Simulation summary

- copper [Fm-3m], substitutional nickel dopant (NiCu), 108-site supercell: DFT (r2SCAN) local magnetic moment on Ni 0.00 μ_B